Computed values

According to HSE06, HgZnSe₂ (Pna2₁) has a calculated smallest valence-to-conduction band gap at the same k-point of 1.010 eV.